DFT results

Formula  Space group  Case  Theory  Remark  Result
CuAl2  I4/mcm  F migration by the interstitial mechanism, in the slowest direction, within the (001) plane  PBEsol + harmonic transition-state theory on rescaled r2SCAN geometries and vibrations  not checked against measurements  common logarithm of the diffusion constant in m² s⁻¹ at 100 °C -23.1; common logarithm of the diffusion constant in m² s⁻¹ at 400 °C -15.5; common logarithm of the diffusion constant in m² s⁻¹ at 800 °C -12.0; apparent activation energy of the diffusion coefficient at 400 °C 1.26 eV; base-10 logarithm of the Arrhenius prefactor for diffusion in m²/s at 400 °C -6.1
Ta2N  P-31m  Cl interstitial migration, kick-out configuration with Cl in place of N at the energy minimum, transport in the fastest direction, lying within the (001) plane  PBEsol + harmonic transition-state theory on rescaled r2SCAN geometries and vibrations  not checked against measurements; the lowest interstitial has a host atom off its site, which may take a high barrier to reach; the small cell strains the saddle, raising its energy; most of the impurity would be trapped at vacancies, so a measured diffusivity would be lower; reaching this path from the most stable site may cost more  common logarithm of the diffusion constant in m² s⁻¹ at 100 °C -16.7; common logarithm of the diffusion constant in m² s⁻¹ at 400 °C -12.3; common logarithm of the diffusion constant in m² s⁻¹ at 800 °C -10.3; apparent activation energy of the diffusion coefficient at 400 °C 0.73 eV; base-10 logarithm of the Arrhenius prefactor for diffusion in m²/s at 400 °C -6.9
IrSi  Pnma  H interstitial migration, parallel to [010] (direction of maximum diffusivity), quantum tunneling not included  RPBE + harmonic transition-state theory on rescaled r2SCAN geometries and vibrations  not checked against measurements  common logarithm of the diffusion constant in m² s⁻¹ at 100 °C -12.1; common logarithm of the diffusion constant in m² s⁻¹ at 400 °C -9.6; common logarithm of the diffusion constant in m² s⁻¹ at 800 °C -8.4; apparent activation energy of the diffusion coefficient at 400 °C 0.41 eV; base-10 logarithm of the Arrhenius prefactor for diffusion in m²/s at 400 °C -6.5
TiSi2  Fddd  B interstitial migration, a shortest and c longest, fastest direction ∥ [010]  RPBE + harmonic transition-state theory on rescaled r2SCAN geometries and vibrations  not checked against measurements  common logarithm of the diffusion constant in m² s⁻¹ at 100 °C -27.4; common logarithm of the diffusion constant in m² s⁻¹ at 400 °C -17.8; common logarithm of the diffusion constant in m² s⁻¹ at 800 °C -13.4; apparent activation energy of the diffusion coefficient at 400 °C 1.60 eV; base-10 logarithm of the Arrhenius prefactor for diffusion in m²/s at 400 °C -5.8
Ni3Si  Pm-3m  H interstitial migration, over-barrier hopping only  RPBE + harmonic transition-state theory on rescaled r2SCAN geometries and vibrations  not checked against measurements  common logarithm of the diffusion constant in m² s⁻¹ at 100 °C -22.0; common logarithm of the diffusion constant in m² s⁻¹ at 400 °C -14.5; common logarithm of the diffusion constant in m² s⁻¹ at 800 °C -11.0; apparent activation energy of the diffusion coefficient at 400 °C 1.25 eV; base-10 logarithm of the Arrhenius prefactor for diffusion in m²/s at 400 °C -5.1
TiSi  Pnma  N interstitial migration, direction of minimum diffusion coefficient: [001]  r2SCAN + harmonic transition-state theory  not checked against measurements  common logarithm of the diffusion constant in m² s⁻¹ at 100 °C -26.4; common logarithm of the diffusion constant in m² s⁻¹ at 400 °C -17.5; common logarithm of the diffusion constant in m² s⁻¹ at 800 °C -13.4; apparent activation energy of the diffusion coefficient at 400 °C 1.48 eV; base-10 logarithm of the Arrhenius prefactor for diffusion in m²/s at 400 °C -6.4
ScAl3  Pm-3m  He interstitial migration  RPBE + harmonic transition-state theory on rescaled r2SCAN geometries and vibrations  not checked against measurements; most of the impurity would be trapped at vacancies, so a measured diffusivity would be lower  common logarithm of the diffusion constant in m² s⁻¹ at 100 °C -18.4; common logarithm of the diffusion constant in m² s⁻¹ at 400 °C -12.6; common logarithm of the diffusion constant in m² s⁻¹ at 800 °C -9.9; apparent activation energy of the diffusion coefficient at 400 °C 0.97 eV; base-10 logarithm of the Arrhenius prefactor for diffusion in m²/s at 400 °C -5.3
Ni2Si  Pnma  F migration by the interstitial mechanism, in the fastest direction, along [010]  r2SCAN + harmonic transition-state theory  not checked against measurements; most of the impurity would be trapped at vacancies, so a measured diffusivity would be lower  common logarithm of the diffusion constant in m² s⁻¹ at 100 °C -11.8; common logarithm of the diffusion constant in m² s⁻¹ at 400 °C -9.7; common logarithm of the diffusion constant in m² s⁻¹ at 800 °C -8.7; apparent activation energy of the diffusion coefficient at 400 °C 0.36 eV; base-10 logarithm of the Arrhenius prefactor for diffusion in m²/s at 400 °C -7.0
an extra O atom in amorphous Ti37Al27C36  -  mean over cells, no tunneling  r2SCAN + harmonic transition-state theory  not checked against measurements; the glass itself settled at a site, which makes this unsure; a site's energy may be too low, if the glass itself settled; a most stable site has a host atom moved to another place, and a lower one may have been missed; for H in metallic glasses such barriers are mostly above the measured ones; a learned potential made the glass; may be off by several orders of magnitude  log10 diff. coeff. (m²/s) at 25 °C -33.9; log10 diff. coeff. (m²/s) at 100 °C -28.5; log10 diff. coeff. (m²/s) at 400 °C -18.8
Zr  P63/mmc  N migration by the interstitial mechanism, in the fastest direction, nearly isotropic  RPBE + harmonic transition-state theory on rescaled r2SCAN geometries and vibrations  the same calculation in r2SCAN missed its lab check on diffusivities  common logarithm of the diffusion constant in m² s⁻¹ at 100 °C -36.0; common logarithm of the diffusion constant in m² s⁻¹ at 400 °C -22.6; common logarithm of the diffusion constant in m² s⁻¹ at 800 °C -16.4; apparent activation energy of the diffusion coefficient at 400 °C 2.22 eV; base-10 logarithm of the Arrhenius prefactor for diffusion in m²/s at 400 °C -6.0
Hf  P63/mmc  N migration by the interstitial mechanism, in the slowest direction, nearly isotropic  RPBE + harmonic transition-state theory on rescaled r2SCAN geometries and vibrations  the same calculation in r2SCAN missed its lab check on diffusivities  common logarithm of the diffusion constant in m² s⁻¹ at 100 °C -39.7; common logarithm of the diffusion constant in m² s⁻¹ at 400 °C -24.7; common logarithm of the diffusion constant in m² s⁻¹ at 800 °C -17.7; apparent activation energy of the diffusion coefficient at 400 °C 2.49 eV; base-10 logarithm of the Arrhenius prefactor for diffusion in m²/s at 400 °C -6.1
Al2Pt  Fm-3m  Cl interstitial migration  RPBE + harmonic transition-state theory on rescaled r2SCAN geometries and vibrations  not checked against measurements; a lower, broken-up form of the interstitial isn't counted; an unconverged hop may be higher; the barrier differs much at the rougher settings that chose the path; most of the impurity would be trapped at vacancies, so a measured diffusivity would be lower  common logarithm of the diffusion constant in m² s⁻¹ at 100 °C -10.9; common logarithm of the diffusion constant in m² s⁻¹ at 400 °C -9.6; common logarithm of the diffusion constant in m² s⁻¹ at 800 °C -8.9; apparent activation energy of the diffusion coefficient at 400 °C 0.23 eV; base-10 logarithm of the Arrhenius prefactor for diffusion in m²/s at 400 °C -7.9
AlOs  Pm-3m  H interstitial migration, over-barrier hopping only  PBEsol + harmonic transition-state theory on rescaled r2SCAN geometries and vibrations  not checked against measurements  common logarithm of the diffusion constant in m² s⁻¹ at 100 °C -9.3; common logarithm of the diffusion constant in m² s⁻¹ at 400 °C -8.1; common logarithm of the diffusion constant in m² s⁻¹ at 800 °C -7.5; apparent activation energy of the diffusion coefficient at 400 °C 0.21 eV; base-10 logarithm of the Arrhenius prefactor for diffusion in m²/s at 400 °C -6.5
Pt  Fm-3m  B interstitial migration  r2SCAN+rVV10 + harmonic transition-state theory on rescaled r2SCAN geometries and vibrations  the same calculation in r2SCAN missed its lab check on diffusivities; run without spin, though r2SCAN would give the crystal moments  common logarithm of the diffusion constant in m² s⁻¹ at 100 °C -23.0; common logarithm of the diffusion constant in m² s⁻¹ at 400 °C -15.5; common logarithm of the diffusion constant in m² s⁻¹ at 800 °C -12.0; apparent activation energy of the diffusion coefficient at 400 °C 1.25 eV; base-10 logarithm of the Arrhenius prefactor for diffusion in m²/s at 400 °C -6.1
NiSi  Pnma  B interstitial migration, direction of minimum diffusion coefficient: [010]  r2SCAN + harmonic transition-state theory  not checked against measurements; a lower path may have been missed; most of the impurity would be trapped at vacancies, so a measured diffusivity would be lower  common logarithm of the diffusion constant in m² s⁻¹ at 100 °C -27.1; common logarithm of the diffusion constant in m² s⁻¹ at 400 °C -18.0; common logarithm of the diffusion constant in m² s⁻¹ at 800 °C -13.8; apparent activation energy of the diffusion coefficient at 400 °C 1.51 eV; base-10 logarithm of the Arrhenius prefactor for diffusion in m²/s at 400 °C -6.7
AlNi  Pm-3m  Cl interstitial migration  r2SCAN + harmonic transition-state theory  not checked against measurements; the small cell strains the interstitial, raising its energy; the small cell strains the saddle, raising its energy; most of the impurity would be trapped at vacancies, so a measured diffusivity would be lower  common logarithm of the diffusion constant in m² s⁻¹ at 100 °C -10.7; common logarithm of the diffusion constant in m² s⁻¹ at 400 °C -9.0; common logarithm of the diffusion constant in m² s⁻¹ at 800 °C -8.3; apparent activation energy of the diffusion coefficient at 400 °C 0.28 eV; base-10 logarithm of the Arrhenius prefactor for diffusion in m²/s at 400 °C -7.0